Computed values

compound, symmetry, case, functional, result
InAl5Sb6, P31m, +2.4% biaxial strain in the (10-10) plane, RPBE, calculated smallest direct gap 0.513 eV
TiMoN2, P-3m1, -, PBE, volume 9.9 Å³ per atom
Ge5Si3, "R3m, #160", +3% biaxial strain in the (0001) plane, PET-OMat-S (machine-learned potential), volume 23.6 Å³ per atom
Si6C4SnGe, "P1, #1", +0.5% biaxial strain in the (001) plane, PET-OMat-S (machine-learned potential), volume 14.0 Å³ per atom
AuYAs2, "P4/nmm, #129", -, LDA, density of states within about 0.2 eV of the Fermi level 0.328 states/eV per atom
calcium tellurate, "P6_222, #180", -, PW91, hole mass (harmonic mean over directions) 3.759 m_e
LaYTa2O8, P2, -, PBE, volume 13.4 Å³ per atom
hexagonal lithium phosphide, -, "+1% biaxial strain in the (11-20) plane, other dimensions held", GW (G0W0@PBE), calculated band gap 1.51 eV